First-principles data

* interstitial oxygen near the interface between amorphous SiO₂ and the underlying amorphous InGaZnO₄, depth of 3.7 Å in amorphous InGaZnO₄ from interface 1, 1 O neighbor(s) in charge state +2, 2 Ga and 1 In neighbor(s) in charge state -2: hybrid DFT (HSE06) (remark: one site in one model; a metastable level; includes a wider rearrangement of the stack; the defect moves or rebonds away from this site; its depth differs with its charge; this method missed its lab check) thermodynamic charge-state transition energy (+1/0) measured from the valence band top of amorphous InGaZnO₄ 1.19 eV, EC − Et (+1/0, a-InGaZnO₄) 1.44 eV, thermodynamic charge-state transition energy (+1/0) measured from the valence band top of amorphous SiO₂ 1.56 eV, EC − Et (+1/0, a-SiO₂) 5.91 eV
* N substituting for O, with F added, near the a-Al₂O₃/a-InGaZnO₄ interface, 0.2 Å deep in a-InGaZnO₄, measured from interface 1: TASK (remark: one site in one model; one charge is only metastable; the glass itself may hold the carrier; includes a wider rearrangement of the stack; an unsure charge correction; its depth differs with its charge; the same calculation in HSE06 missed its lab check) thermodynamic charge-state transition energy (+6/+4) measured from the valence band top of amorphous InGaZnO₄ -0.24 eV
* W substituting for Ga, with H added, near the a-HfO₂/a-InGaZnO₄ interface, 1.4 Å deep in a-InGaZnO₄, measured from interface 1: HISS (remark: one site in one model; one charge is only metastable; the glass itself may hold the carrier; includes a wider rearrangement of the stack; an unsure charge correction; not checked against measurements) thermodynamic charge-state transition energy (+4/+3) measured from the valence band top of amorphous InGaZnO₄ 4.38 eV, thermodynamic charge-state transition energy (+4/+2) measured from the valence band top of amorphous InGaZnO₄ 3.76 eV